| formula | space group | system | functional | formation energy with the Fermi level at midgap [eV] |
|---|---|---|---|---|
| In2TeSe | P-6m2 | Te vacancy, in the growth that favours it most | r2SCAN+rVV10 with HSE06 band edges | 0.85 |
| Cu2MgSnTe4 | I-42m | Li on Mg's site, in the growth that favours it most | r2SCAN+rVV10 with HSE06 band edges | 0.02 |